Computed values

## WMnFeB$_{2}$ (Imm2, #44)
DFT (r2SCAN) results
calculated energy gap: 0.00 eV

## Ta$_{2}$Ru$_{5}$B$_{4}$ (Pbam, #55)
DFT (r2SCAN) results
formation energy per atom: -0.45 eV atom⁻¹

## Sc$_{6}$Ni$_{16}$P$_{7}$ (Fm$\bar{3}$m, #225)
DFT (r2SCAN) results
cell volume per atom: 12.1 A^3/atom

## NaTaWO6 (Ima2)
DFT (r2SCAN) results
cell volume per atom: 15.5 A^3/atom